{"formula": "ruthenium (Ru)", "sg": "P63/mmc", "case": "cleavage fracture on a (0001) plane decorated with Zn_Ru substitutional defects, 3.95 Zn per nm² or 1 per 4 primitive cells of the plane, neutral cell, cut between atomic planes 2.13 Å apart", "xc": "r²SCAN", "remark": "not checked against measurements; r2SCAN probably overstates the clean faces' magnetism", "change in the rigid work of separation per Zn atom (from the pure crystal's) [eV]": -1.32, "peak traction (in rigid separation) [GPa]": 34.3, "relative change in the peak traction (from the pure crystal's) [%]": -13.4}